Simulation summary

## Hf₃CoNi₂Al₃ [No. 189]
vdW-DF3-opt2 results
V/N: 15.3 Å3/atom

## HfZr3P4 [Pm-3m], neutral Zr vacancy, 32-atom cell, from the pure elements
DFT (r2SCAN) results
remark: doubtful
formation energy: 2.88 eV